Task: estimate the PBEsol ΔSCF on r²SCAN+rVV10 geometries result for a C atom (in C4H13N2OZr; bonded to 3 H and N; C-N 1.45 Å) of the adsorbed product of the step O-Zr(NMe2)3* + H2O → O-Zr(NMe2)2(OH)* + HNMe2 (earlier: Zr(NMe2)4 binds at O-H and loses NMe2 as HNMe2) on α-cristobalite SiO2(101) with 4.9 single silanols per nm² (coverage 0.61 per nm²) (remark: its lab check passed, but had no case like this; the product may have lower forms).
Answer: binding energy Eb of the carbon 1s level with respect to the vacuum level of the surface without adsorbates (calibrated to one measured line) 291.62 eV

Task: estimate the PBEsol ΔSCF on r²SCAN+rVV10 geometries result for a C atom (in C4H10Ga; bonded to 3 H and C; one of 2 alike) of reacted GaEt3 (split into C4H10Ga (on Ru) and C2H5 (on Ru)) on 0.25 ML O(hcp)/Ru(0001)-(2×2) (surface concentration Γ = 0.99 nm⁻²) (remark: its lab check passed, but had no case like this; other products may be lower).
Answer: binding energy of the C 1s photoemission line (zero at the Fermi level, calibrated using one measured line) 284.07 eV

Task: estimate the RPBE ΔSCF on r²SCAN+rVV10 geometries result for a C atom (bonded to 3 H and C; one of 4 alike) of intact adsorbed SiH2(NEt2)2 on clean C54 TiSi2(001) surface (surface concentration Γ = 0.64 nm⁻²) (remark: its lab check passed, but had no case like this; the thin slab distorts; the surface is metastable, as it has a lower form; partly dissociated, with a bond stretched by over 18%).
Answer: binding energy of the C 1s photoemission line (zero at the Fermi level, calibrated using one measured line) 284.99 eV

Task: estimate the PBEsol ΔSCF on r²SCAN+rVV10 geometries result for a C atom (bonded to 2 F, and to Si and Co of the surface) of intact adsorbed CF2 on bare CoSi2(111), ending in a Si-Co-Si trilayer (coverage 0.91 per nm²) (remark: its lab check passed, but had no case like this; at best metastable, as a reacted form is lower).
Answer: binding energy of the C 1s photoemission line (zero at the Fermi level, calibrated using one measured line) 286.76 eV

Task: estimate the r²SCAN ΔSCF on r²SCAN+rVV10 geometries result for a C atom (bonded to 3 C) of intact adsorbed Ru(EtCp)2 on clean W(110) surface (surface concentration Γ = 0.88 nm⁻²) (remark: its lab check passed, but had no case like this; partly dissociated, with a bond stretched by over 18%).
Answer: binding energy of the C 1s photoemission line (zero at the Fermi level, calibrated using one measured line) 283.89 eV

Q: What does HSE06 ΔSCF on r²SCAN+rVV10 geometries give for a C atom (in a molecule with no bond to the surface; bonded to 3 H and Si; one of 6 alike) of intact adsorbed SiMe3(NHSiMe3) on amorphous InGaZnO4 with 6.9 OH per nm² (coverage 0.86 per nm²) (remark: its lab check passed, but had no case like this; one small patch, and a learned potential made the glass; the surface is metastable, as it has a lower form)?
A: The binding energy Eb of the carbon 1s level with respect to the vacuum level of the surface without adsorbates (calibrated to one measured line) is 289.33 eV.

Q: What does r²SCAN ΔSCF on r²SCAN+rVV10 geometries give for a C atom (bonded to H and C, and to Si of the surface; one of 2 alike) of intact adsorbed C2H2 on clean NiSi(010) surface (indexed in Pnma with b as the shortest axis) (surface concentration Γ = 0.89 nm⁻²) (remark: its lab check passed, but had no case like this; the thin slab distorts; the surface is metastable, as it has a lower form)?
A: The binding energy of the C 1s photoemission line (zero at the Fermi level, calibrated using one measured line) is 283.20 eV.

Q: What does r²SCAN ΔSCF on r²SCAN+rVV10 geometries give for a C atom (bonded to 3 H and O) of intact adsorbed SiMe3(OMe) on bare (0001) surface of α-Al2O3 (surface concentration Γ = 0.73 nm⁻²) (remark: its lab check passed, but had no case like this; at best metastable, as a reacted form is lower)?
A: The binding energy Eb of the carbon 1s level with respect to the vacuum level of the surface without adsorbates (calibrated to one measured line) is 292.21 eV.

Q: What does PBEsol ΔSCF on r²SCAN+rVV10 geometries give for a C atom (bonded to 3 H and Si, and to Mo of the surface; one of 2 alike) of intact adsorbed SiMe3(NHSiMe3) on clean Mo(110) surface (surface concentration Γ = 0.89 nm⁻²) (remark: its lab check passed, but had no case like this)?
A: The binding energy of the C 1s photoemission line (zero at the Fermi level, calibrated using one measured line) is 284.07 eV.

Q: What does PBEsol ΔSCF on r²SCAN+rVV10 geometries give for a C atom (in C2H6Ga; bonded to 3 H and Ga; one of 2 alike) of reacted GaMe3 (split into C2H6Ga (on Si) and CH3 (on Si)) on bare Si(100) slab with p(2×2) dimer buckling (surface concentration Γ = 0.85 nm⁻²) (remark: its lab check passed, but had no case like this; other products may be lower)?
A: The binding energy Eb of the carbon 1s level with respect to the vacuum level of the surface without adsorbates (calibrated to one measured line) is 288.89 eV.

Q: What does HSE06 ΔSCF on r²SCAN+rVV10 geometries give for a C atom (bonded to H, N and C; one of 2 alike) of intact adsorbed pyridine on HfO2 (amorphous, 6.7 surface OH per nm²) (surface concentration Γ = 0.84 nm⁻²) (remark: its lab check passed, but had no case like this; one small patch, and a learned potential made the glass)?
A: The binding energy Eb of the carbon 1s level with respect to the vacuum level of the surface without adsorbates (calibrated to one measured line) is 290.61 eV.

Q: What does r²SCAN ΔSCF on r²SCAN+rVV10 geometries give for a C atom (bonded to 3 H and C) of intact adsorbed EtSH on clean (100) surface of TiN (surface concentration Γ = 0.86 nm⁻²) (remark: its lab check passed, but had no case like this; the hole is probably overscreened in this small cell)?
A: The binding energy of the C 1s photoemission line (zero at the Fermi level, calibrated using one measured line) is 286.54 eV.

Task: estimate the r²SCAN ΔSCF on r²SCAN+rVV10 geometries result for a C atom (in C3H7O2; bonded to 2 H and 2 C) of reacted EtCOOH (turned into C3H7O2 (with H from the slab, on Si)) on H-terminated Si0.5Ge0.5(100)-(2×1) (one H per dimer atom) (surface concentration Γ = 0.82 nm⁻²) (remark: one random arrangement of the alloy; other products may be lower).
Answer: binding energy Eb of the carbon 1s level with respect to the vacuum level of the surface without adsorbates (calibrated to one measured line) 289.88 eV

Q: What does r²SCAN ΔSCF on r²SCAN+rVV10 geometries give for a C atom (in C2H6GaO; bonded to 3 H and C) of the adsorbed product of the step O-GaEt2* + H2O → O-GaEt(OH)* + C2H6 (earlier: GaEt3 binds at O-H and loses Et as C2H6) on hydroxylated (0001) surface of wurtzite ZnO with 5.6 bridging OH groups per nm² (surface concentration Γ = 0.92 nm⁻²) (remark: its lab check passed, but had no case like this; the slab has an unscreened polarization field; the slab's own field lowers the top's lines by roughly 0.2 eV against the substrate's; the product may have lower forms)?
A: The binding energy Eb of the carbon 1s level with respect to the vacuum level of the surface without adsorbates (calibrated to one measured line) is 288.53 eV.

Task: estimate the r²SCAN ΔSCF on r²SCAN+rVV10 geometries result for a C atom (bonded to 2 H, O and C) of intact adsorbed EtOH on clean (110) surface of NiAl (surface concentration Γ = 1.08 nm⁻²) (remark: its lab check passed, but had no case like this; the hole is probably overscreened in this small cell).
Answer: binding energy of the C 1s photoemission line (zero at the Fermi level, calibrated using one measured line) 287.02 eV

Task: estimate the PBEsol ΔSCF on r²SCAN+rVV10 geometries result for a C atom (bonded to O and 2 C; one of 4 alike) of gaseous bis(acetylacetonato)zinc (Zn(acac)2) (free gas-phase molecule) (remark: its lab check passed, but lacked some of these elements).
Answer: binding energy Eb of the carbon 1s level with respect to the vacuum level on a scale anchored to one measured peak 292.42 eV and XPS chemical shift of C 1s vs. C bonded to 4 H in CH4(g) 1.58 eV

Task: estimate the r²SCAN ΔSCF on r²SCAN+rVV10 geometries result for a C atom (bonded to H and 3 F) of gaseous trifluoromethane (CHF3) (isolated molecule).
Answer: binding energy Eb of the carbon 1s level with respect to the vacuum level on a scale anchored to one measured peak 299.07 eV, XPS chemical shift of C 1s vs. C bonded to 4 H in CH4(g) 8.23 eV, initial-state contribution to the C 1s core-level shift relative to C bonded to 4 H in gas-phase CH4 7.63 eV and core-hole screening part of the C 1s CLS relative to C coordinated to 4 H in an isolated CH4 molecule 0.60 eV

Task: estimate the PBEsol ΔSCF on r²SCAN+rVV10 geometries result for a C atom (bonded to O and 2 C, and to Co of the surface; one of 2 alike) of intact adsorbed acetylacetone (enol) on clean Co(0001) surface (surface concentration Γ = 1.19 nm⁻²) (remark: its lab check passed, but had no case like this).
Answer: binding energy of the C 1s photoemission line (zero at the Fermi level, calibrated using one measured line) 285.56 eV

Task: estimate the RPBE ΔSCF on r²SCAN+rVV10 geometries result for a C atom (bonded to 2 H, N and C; one of 2 alike) of gaseous ethylenediamine (free gas-phase molecule).
Answer: binding energy Eb of the carbon 1s level with respect to the vacuum level on a scale anchored to one measured peak 291.25 eV and XPS chemical shift of C 1s vs. C bonded to 4 H in CH4(g) 0.41 eV

Q: What does HSE06 ΔSCF on r²SCAN+rVV10 geometries give for a C atom (in C9H24HfN3; bonded to 2 H, N and C; one of 3 alike) of the adsorbed product of the step Hf(NEtMe)4 → Hf(NEtMe)3* + NEtMe* on bare Ge(100) slab with p(2×2) dimer buckling (surface concentration Γ = 0.78 nm⁻²) (remark: its lab check passed, but had no case like this; the product may have lower forms)?
A: The binding energy Eb of the carbon 1s level with respect to the vacuum level of the surface without adsorbates (calibrated to one measured line) is 290.79 eV.

Task: estimate the HSE06 ΔSCF on r²SCAN+rVV10 geometries result for a C atom (in C6H6N; bonded to N and 2 C, and to Y of the surface) of the adsorbed product of the step OH* + aniline → NHPh* + H2O on hydroxylated bixbyite Y2O3(111) surface with 3.1 bridging OH groups per nm² (surface concentration Γ = 0.52 nm⁻²) (remark: its lab check passed, but had no case like this; the product may have lower forms).
Answer: binding energy Eb of the carbon 1s level with respect to the vacuum level of the surface without adsorbates (calibrated to one measured line) 290.06 eV

Q: What does HSE06 ΔSCF on r²SCAN+rVV10 geometries give for a C atom (bonded to 3 H and C; one of 3 alike) of gaseous dicobalt hexacarbonyl tert-butylacetylene (CCTBA) (free gas-phase molecule)?
A: The binding energy Eb of the carbon 1s level with respect to the vacuum level on a scale anchored to one measured peak is 290.46 eV and the XPS chemical shift of C 1s vs. C bonded to 4 H in CH4(g) is -0.38 eV.

Q: What does RPBE ΔSCF on r²SCAN+rVV10 geometries give for a C atom (in C2H5Zn; bonded to 3 H and C) of reacted ZnEt2 (split into C2H5Zn (on Cu) and C2H5 (on Cu)) on bare Cu(111) (coverage 0.67 per nm²) (remark: its lab check passed, but had no case like this; other products may be lower)?
A: The binding energy of the C 1s photoemission line (zero at the Fermi level, calibrated using one measured line) is 284.42 eV.

Task: estimate the PBEsol ΔSCF on r²SCAN+rVV10 geometries result for a C atom (in CO; bonded to O, and to Ir of the surface; one of 2 alike) of the adsorbed product of the step W(CO)5* → W(CO)4* + CO* (earlier: W(CO)6 dissociates at its bond to CO) on bare Ir(111) (coverage 0.98 per nm²) (remark: its lab check passed, but had no case like this; the product may have lower forms).
Answer: binding energy of the C 1s photoemission line (zero at the Fermi level, calibrated using one measured line) 286.15 eV

Q: What does HSE06 ΔSCF on r²SCAN+rVV10 geometries give for a C atom (bonded to 3 C and Pt) of gaseous trimethyl(methylcyclopentadienyl)platinum (Pt(MeCp)Me3) (free gas-phase molecule) (remark: its lab check passed, but lacked some of these elements)?
A: The binding energy Eb of the carbon 1s level with respect to the vacuum level on a scale anchored to one measured peak is 290.64 eV and the XPS chemical shift of C 1s vs. C bonded to 4 H in CH4(g) is -0.20 eV.

Task: estimate the HSE06 ΔSCF on r²SCAN+rVV10 geometries result for a C atom (bonded to 3 H and Al; one of 2 alike) of intact adsorbed AlMe2(OiPr) on NH2/NH-terminated β-Si3N4(0001) with 6.0 NH2 nm⁻² and 6.0 NH nm⁻² (surface concentration Γ = 0.67 nm⁻²) (remark: its lab check passed, but had no case like this).
Answer: binding energy Eb of the carbon 1s level with respect to the vacuum level of the surface without adsorbates (calibrated to one measured line) 287.22 eV

Q: What does PBEsol ΔSCF on r²SCAN+rVV10 geometries give for a C atom (bonded to 3 H and S) of intact adsorbed MeSH on clean (110) surface of RuAl (surface concentration Γ = 1.00 nm⁻²) (remark: its lab check passed, but had no case like this; at best metastable, as a reacted form is lower)?
A: The binding energy of the C 1s photoemission line (zero at the Fermi level, calibrated using one measured line) is 284.98 eV.

Q: What does RPBE ΔSCF on r²SCAN+rVV10 geometries give for a C atom (bonded to 2 H, O and C) of intact adsorbed EtOH on clean Rh(111) surface (surface concentration Γ = 1.01 nm⁻²)?
A: The binding energy of the C 1s photoemission line (zero at the Fermi level, calibrated using one measured line) is 286.18 eV.

Task: estimate the PBEsol ΔSCF on r²SCAN+rVV10 geometries result for a C atom (bonded to 3 C and Al; one of 3 alike) of gaseous tris(tert-butyl)aluminium (Al(tBu)3) (free gas-phase molecule) (remark: its lab check passed, but lacked some of these elements).
Answer: binding energy Eb of the carbon 1s level with respect to the vacuum level on a scale anchored to one measured peak 289.58 eV and XPS chemical shift of C 1s vs. C bonded to 4 H in CH4(g) -1.26 eV

Task: estimate the HSE06 ΔSCF on r²SCAN+rVV10 geometries result for a C atom (in C5H7O2; bonded to H and 2 C) of reacted acetylacetone (enol) (split into C5H7O2 (on Zr) and H (on O)) on hydroxylated (-111) face of monoclinic-phase ZrO2 bearing 4.5 bridging OH groups per square nanometer (surface concentration Γ = 0.75 nm⁻²) (remark: its lab check passed, but had no case like this; other products may be lower).
Answer: binding energy Eb of the carbon 1s level with respect to the vacuum level of the surface without adsorbates (calibrated to one measured line) 289.03 eV

Task: estimate the PBEsol ΔSCF on r²SCAN+rVV10 geometries result for a C atom (bonded to 3 H and S) of gaseous methanethiol (MeSH) (free gas-phase molecule).
Answer: binding energy Eb of the carbon 1s level with respect to the vacuum level on a scale anchored to one measured peak 291.61 eV and XPS chemical shift of C 1s vs. C bonded to 4 H in CH4(g) 0.77 eV

Task: estimate the PBEsol ΔSCF on r²SCAN+rVV10 geometries result for a C atom (in C9H24HfN3; bonded to 3 H and N; one of 3 alike) of the adsorbed product of the step N-H* + Hf(NEtMe)4 → N-Hf(NEtMe)3* + HNEtMe on AlN(10-10) with one NH2 adsorbed at each top-layer Al site and one H at each top-layer N site (surface concentration Γ = 1.08 nm⁻²) (remark: its lab check passed, but had no case like this; the product may have lower forms).
Answer: binding energy Eb of the carbon 1s level with respect to the vacuum level of the surface without adsorbates (calibrated to one measured line) 289.19 eV